Crystal; System; Functional; Remark; Quadrupole coupling C_Q of ⁷¹Ga [MHz]
non-crystalline InGaZnO4; "Ga atom (bonded to 4 O; 3.50 Å from the defect) at interstitial H (charge -1; as H on metal; nearest metals Zn at 1.6 Å, Zn at 1.8 Å, Ga at 2.6 Å, Zn at 2.7 Å and In at 3.2 Å)"; HSE06 on r2SCAN geometries; "such values missed their lab check; a learned potential made the glass; usually not the lowest form at this charge; the sign means little, as η is near 1"; -18.0